Task: estimate the r²SCAN+rVV10//rev-vdW-DF2 result for the reaction cyclo[CH2CH2CH2CHCH]* → cyclo[CH2CH2CHCHCH]* + H* on Al-terminated γ-TiAl(110) (remark: the same calculation in rev-vdW-DF2 missed its lab check; the slab's lower magnetic state isn't used).
Answer: reaction barrier measured from the adsorbed reactant 1.25 eV and apparent activation energy relative to the gas-phase reactant 0.67 eV

Task: estimate the optB88-vdW//rev-vdW-DF2 result for CCHCHCHCHC(a) → CHCHCHC(a) + CHC(a) on the Si-terminated (111) surface of TiSi$_2$ with the C54 structure (remark: the same calculation in rev-vdW-DF2 missed its lab check; the barrier may be far too high, as the path may not begin at the reactant's lowest pose).
Answer: reaction barrier measured from the adsorbed reactant 1.16 eV

Q: What does rev-vdW-DF2 give for SiH$_3$CH$_2$CHCH$_2$* → CH$_2$CHCH$_2$* + SiH$_3$* on Co/Si-terminated CoSi(100) (remark: this method missed its lab check; it probably has a faster way to split)?
A: The reaction barrier measured from the adsorbed reactant is 1.14 eV and the apparent activation energy relative to the gas-phase reactant is -1.09 eV.

Q: What does rev-vdW-DF2 give for Al(Me-amd)(C$_2$H$_5$)$_2$(a) → Al(C$_2$H$_5$)$_2$(a) + Me-amd(a) over CoAl(110) with Al/Co termination (Me-amd: N,N'-dimethylacetamidinate) (remark: this method missed its lab check)?
A: The reaction barrier measured from the adsorbed reactant is 0.12 eV and the apparent activation energy relative to the gas-phase reactant is -1.81 eV.

Task: estimate the RPBE//rev-vdW-DF2 result for the surface reaction CH$_3$CHCH$_2$(a) → CH$_3$CCH$_2$(a) + H(a) on the N termination of ε-TaN(10$\bar{1}$1).
Answer: reaction barrier measured from the adsorbed reactant 0.67 eV and apparent activation energy relative to the gas-phase reactant -0.28 eV

Task: estimate the optB88-vdW//rev-vdW-DF2 result for CH$_3$C(C)CH$_2$(ads) → CH$_2$CC(ads) + CH$_3$(ads) on RuAl(100) with Al termination (remark: the same calculation in rev-vdW-DF2 missed its lab check; a stray imaginary mode, so a lower structure may lie near).
Answer: reaction barrier measured from the adsorbed reactant 1.36 eV

Task: estimate the RPBE//rev-vdW-DF2 result for the elementary step CCHCH$_2$CCCHC* + * → CHCCCH$_2$CHC* + C* on Ir(111).
Answer: reaction barrier measured from the adsorbed reactant 1.47 eV

Task: estimate the optB88-vdW//rev-vdW-DF2 result for the reaction Ru(C6H6)(chd)* → Ru(cyclo[CCHCHCHCHCH])(chd)* + H* on Ru(10-11) (chd: 1,3-cyclohexadiene) (remark: the same calculation in rev-vdW-DF2 missed its lab check).
Answer: reaction barrier measured from the adsorbed reactant 0.70 eV and apparent activation energy relative to the gas-phase reactant -1.19 eV

Task: estimate the optB88-vdW//rev-vdW-DF2 result for the reaction TiCp(NH)Cl* → TiCp(NH)* + Cl* on N/Ti-terminated TiN(100) (remark: the same calculation in rev-vdW-DF2 missed its lab check).
Answer: reaction barrier measured from the adsorbed reactant 1.05 eV

Task: estimate the optB88-vdW//rev-vdW-DF2 result for the decomposition of surface-bound CH$_3$CH$_2$OH to surface-bound CH$_3$CH$_2$O and hydrogen adatom on Co(0001) (remark: the same calculation in rev-vdW-DF2 missed its lab check).
Answer: reaction barrier measured from the adsorbed reactant 0.79 eV and apparent activation energy relative to the gas-phase reactant 0.08 eV

Task: estimate the rev-vdW-DF2 result for the decomposition of surface-bound BF$_3$ to surface-bound BF$_2$ and fluorine adatom on Mo(321) (remark: this method missed its lab check).
Answer: reaction barrier measured from the adsorbed reactant 0.22 eV and apparent activation energy relative to the gas-phase reactant -0.54 eV

Task: estimate the RPBE//rev-vdW-DF2 result for the reaction W(CH3)6* → W(CH2)(CH3)5* + H* on W(110) (remark: a reactant or product has no intact minimum; the reactant is unbound in this method, so this means little).
Answer: reaction barrier measured from the adsorbed reactant 0.58 eV